We ran the study of adsorption in HSE06+D4 (starting from r2SCAN's structures) on the (0001) surface of NiGeO3 in R-3 (slab: large) and found that its adsorption energy E_ads of OH calculated using HSE06 with the D4 dispersion correction is 1.28 eV. We ran the study of adsorption in HSE06+D4 (starting from r2SCAN's structures) on the (100) facet of TlSmMo₂O₈ in No. 126 and found that its adsorption energy E_ads of OH calculated using HSE06 with the D4 dispersion correction is 2.22 eV. When the (110) facet of NaInGe₂O₆ in No. 15 (slab: large) is calculated with the study of adsorption in HSE06+D4 (starting from r2SCAN's structures), the adsorption energy E_ads of OH calculated using HSE06 with the D4 dispersion correction is 1.93 eV. When the (010) surface of M'-YTaO4 in P2/c (slab: large) is calculated with the study of adsorption in HSE06+D4 (starting from r2SCAN's structures), the adsorption energy E_ads of OH calculated using HSE06 with the D4 dispersion correction is 2.00 eV. We ran the study of adsorption in HSE06+D4 (starting from r2SCAN's structures) on the (100) surface of MnGaO3 in C2/m (slab: large) and found that its adsorption energy E_ads of OH calculated using HSE06 with the D4 dispersion correction is 1.47 eV. We ran the study of adsorption in HSE06+D4 (starting from r2SCAN's structures) on the (011) facet of NiCrO₄ in No. 63 and found that its adsorption energy E_ads of OH calculated using HSE06 with the D4 dispersion correction is 1.70 eV. We ran the study of adsorption in HSE06+D4 (starting from r2SCAN's structures) on the (100) facet of Cr₂Mo₃O₁₂ in No. 60 (slab: large) and found that its adsorption energy E_ads of OH calculated using HSE06 with the D4 dispersion correction is 1.06 eV. When the (10-10) surface of HP-Bi2O3 in P31c is calculated with the study of adsorption in HSE06+D4 (starting from r2SCAN's structures), the adsorption energy E_ads of OH calculated using HSE06 with the D4 dispersion correction is 1.44 eV.